First-principles data

According to r²SCAN, Pd₄Ca₂Ge₃Sb [P-4m2] has a ρλ product along the least favorable axis of 49.1 ×10⁻¹⁶ Ω m². At the r²SCAN level, the europium magnesium silicide EuMg₂Si₂ [I4/mmm] shows a ρλ product along the least favorable axis of 29.7 ×10⁻¹⁶ Ω m² and a spin polarization P of the electric current of 32 %. According to r2SCAN+rVV10, Ba₆AsTe₂At₃ [C2/m] has a ρλ product along the least favorable axis of 41.3 ×10⁻¹⁶ Ω m². At the r²SCAN level, the Ca-In-Ga compound CaIn₅Ga [P4/mmm] shows a ρλ product along the least favorable axis of 14.2 ×10⁻¹⁶ Ω m².